| crystal | symmetry | case | functional | V/N [Å³ per atom] |
|---|---|---|---|---|
| MgCdTe2 | P-4m2 | -1.2% uniaxial strain along [001] | SevenNet-l3i5 (machine-learned potential) | 35 |